Calculated properties

DFT-r2SCAN gives SrBi2NiSe5 in P21/m a volume of 28.3 Å³/atom.
r2SCAN+rVV10 gives RuWO4N in Cmmm a volume of 13.3 Å³/atom.
DFT-r2SCAN predicts that tetragonal BaCuGaP2 in I-4m2 has a volume of 20.5 Å³/atom.
DFT-PBEsol predicts that trigonal Nb4Mn6ZnGa in P-3m1 has a volume of 13.2 Å³/atom.
DFT-r2SCAN gives monoclinic GeSi2O2 in C2 a volume of 17.0 Å³/atom.
r2SCAN+U predicts that monoclinic Ni2NbO5 in P2/c has a volume of 10.6 Å³/atom.
r2SCAN+rVV10 predicts that monoclinic CuTiSbS4 in P21/m has a volume of 21.0 Å³/atom.
DFT-r2SCAN predicts that tetragonal AgMg2(PO4)2 in I4cm has a volume of 14.6 Å³/atom.
DFT-r2SCAN predicts that Al6B in P-3m1 has a volume of 14.8 Å³/atom.
r2SCAN+rVV10 gives CuGaP in Pmm2 a volume of 17.0 Å³/atom.
DFT-r2SCAN gives tetragonal RuAl3 in P42/mnm a volume of 17.3 Å³/atom.
DFT-r2SCAN gives RbNdTa2O6 in P-62c a volume of 13.6 Å³/atom.
DFT-r2SCAN predicts that Al3OF7 in R3 has a volume of 10.2 Å³/atom.
DFT-r2SCAN predicts that Cu2PtRuO5 in P2/m has a volume of 11.3 Å³/atom.
DFT-r2SCAN gives K3MoCr2H12 in C2/m a volume of 12.2 Å³/atom.
DFT-r2SCAN gives rhombohedral Fe2Be13B in R-3m a volume of 7.9 Å³/atom.
r2SCAN+rVV10 predicts that orthorhombic CrSi2O2N3 in Imm2 has a volume of 11.9 Å³/atom.
DFT-r2SCAN gives Mg3B6C8 in P63 a volume of 9.7 Å³/atom.
DFT-r2SCAN predicts that NaRuO(AsO4) in C2/c has a volume of 11.9 Å³/atom.
r2SCAN+rVV10 gives monoclinic AuTaSe in C2/m a volume of 19.3 Å³/atom.
r2SCAN+rVV10 gives triclinic C8HS in P1 (no spin) a volume of 10.8 Å³/atom.
DFT-r2SCAN gives rhombohedral YMgScZrO6 in R3 a volume of 12.3 Å³/atom.
r2SCAN+rVV10 predicts that trigonal LuAg3Br6 in P-31c has a volume of 27.7 Å³/atom.
DFT-r2SCAN gives tetragonal FeVS4 in I-4 a volume of 23.5 Å³/atom.
DFT-r2SCAN gives monoclinic Ag2Ir2O5 in C2/m a volume of 14.9 Å³/atom.
r2SCAN+rVV10 gives Hf3Ni3As4 in I-43d a volume of 15.6 Å³/atom.
DFT-r2SCAN predicts that triclinic KBaZnFeO4 in P-1 has a volume of 15.8 Å³/atom.
DFT-r2SCAN gives monoclinic Ag2ZnRuO4 in P2/c a volume of 12.7 Å³/atom.
r2SCAN+rVV10 predicts that trigonal LiMo3Se3 in P-3 has a volume of 20.2 Å³/atom.
DFT-r2SCAN gives trigonal K4MgTi4Te9 in P3m1 a volume of 31.4 Å³/atom.
DFT-r2SCAN gives monoclinic BeBPSO8 in P2 a volume of 11.0 Å³/atom.
DFT-r2SCAN gives rhombohedral Zr5B3 in R-3m a volume of 16.0 Å³/atom.